Simulation summary

NaLaSn₂O₆ (space group R3, No. 146) by SCAN+rVV10 → ΔE_f -2.43 eV/atom
GaNbO₄ (space group F-43m, No. 216) by r²SCAN+D3(BJ) → ΔE_f -2.40 eV/atom
Nb₃CON (space group Imm2, No. 44) by optPBE-vdW → ΔE_f -1.28 eV/atom
W₄GeSi₇ (space group P4mm, No. 99) by HSE06 → ΔE_f -0.31 eV/atom
Ga₄SiO₈ (space group C2/m, No. 12) by r²SCAN+D3(BJ)-ATM (remark: doubtful: it includes the strain energy of another functional's geometry) → ΔE_f -2.27 eV/atom
CaLaAsSe (space group R3m, No. 160) by RPA@r²SCAN → ΔE_f -1.90 eV/atom
Hf₂Mo₂CN₃ (space group P4/mmm, No. 123) by HSE06 (remark: doubtful: it includes the strain energy of another functional's geometry) → ΔE_f -0.82 eV/atom
ScZr₄ (space group I4/m, No. 87) by r²SCAN+rVV10 → ΔE_f 0.04 eV/atom
LiYAuAl (space group F-43m, No. 216) by r²SCAN → ΔE_f -0.69 eV/atom
In₄AlSb₃As₂ (space group Imm2, No. 44) by SevenNet-0 (machine-learned potential) → ΔE_f -0.17 eV/atom
MgCuN (space group P42/mmc) by PBEsol → ΔE_f -0.33 eV/atom
Mg₂LaTaO₆ (space group C2/m, No. 12) by r²SCAN → ΔE_f -3.09 eV/atom
HfZr₃O (space group Pm-3m, No. 221) by SCAN → ΔE_f -1.23 eV/atom
InGa₂B₂As₅ (space group R3m, No. 160) by HSE06 → ΔE_f -0.01 eV/atom
Ga₄PAsSb₂ (space group I-4, No. 82) by r²SCAN+D3(BJ) (remark: doubtful: it includes the strain energy of another functional's geometry) → ΔE_f -0.32 eV/atom
In₃AlP₂Sb₂ (space group Pmm2, No. 25) by AM05 (remark: doubtful: it includes the strain energy of another functional's geometry) → ΔE_f -0.14 eV/atom
Ti₃Pt₃Sn₂Si (space group P3m1, No. 156) by r²SCAN → ΔE_f -0.96 eV/atom
KAlS3 (space group Cmc21) by r²SCAN → ΔE_f -0.90 eV/atom
PtNiTe₄ (space group P2/m, No. 10) by vdW-DF-C09 → ΔE_f -0.18 eV/atom
CuPS (space group Pmn2₁, No. 31) by HSE06 → ΔE_f -0.02 eV/atom
La₂PdIrMg₄ (space group Amm2, No. 38) by BEEF-vdW → ΔE_f -0.51 eV/atom
BaLaNiO₄ (space group I4mm, No. 107) by HSE06 → ΔE_f -2.34 eV/atom
Sn₆SiC (space group P3m1, No. 156) by r²SCAN → ΔE_f 0.50 eV/atom
LuSbBr₆ (space group C2, No. 5) by r²SCAN+D3(BJ) → ΔE_f -1.58 eV/atom
CsTlCu₂Cl₄ (space group I222, No. 23) by HSE06 → ΔE_f -1.14 eV/atom
Sr₂ScBiO₆ (space group R-3, No. 148) by MACE-MPA-0+D3(BJ) (machine-learned potential) → ΔE_f -2.69 eV/atom
CrMo₂Co₆Zn₃ (space group Cmmm, No. 65) by HSE06 → ΔE_f 0.50 eV/atom
InAl₃PSb₃ (space group Pmm2, No. 25) by OFR2 → ΔE_f -0.25 eV/atom
As₄Se₃ (space group R-3m, No. 166) by HSE06+D3(BJ) → ΔE_f -0.06 eV/atom
Al₄NPAs₂ (space group Amm2, No. 38) by r²SCAN → ΔE_f -0.63 eV/atom
VCu₃ (space group Fm-3m, No. 225) by PBEsol → ΔE_f 0.15 eV/atom
L21 Co₂FeSn by SevenNet-0 (machine-learned potential) → ΔE_f -0.07 eV/atom